r²SCAN run on Ca3Ni2Al7 intermetallic (R-3m, No. 166) finished: plasma frequency = 4.22 eV, rms Fermi velocity = 5.17 ×10⁵ m/s, resistivity times mean free path = 15.0 ×10⁻¹⁶ Ω m², lowest plasma frequency = 3.78 eV, highest plasma frequency = 4.42 eV, resistivity times mean free path along best axis = 13.9 ×10⁻¹⁶ Ω m²
r²SCAN run on Sr3Au2Sn3 intermetallic (Cmcm, No. 63) finished: plasma frequency = 3.01 eV, rms Fermi velocity = 4.91 ×10⁵ m/s, resistivity times mean free path = 28.1 ×10⁻¹⁶ Ω m², lowest plasma frequency = 2.43 eV, highest plasma frequency = 3.84 eV, resistivity times mean free path along best axis = 17.7 ×10⁻¹⁶ Ω m²